reactant complex (RC) of the oxidative addition RuCl2(CO)2(g) + H2O(g) → RuH(OH)Cl2(CO)2(g), total electron spin 0; ωB97X-D3(BJ); O-H distance (bond that the reaction breaks): 0.97 Å; O-H Mayer bond order (bond that the reaction breaks): 0.94; Ru-O distance (bond that the reaction forms): 2.15 Å; Ru-O Mayer bond order (bond that the reaction forms): 0.32; Ru-H distance (bond that the reaction forms): 2.66 Å; Ru-H Mayer bond order (bond that the reaction forms): 0.00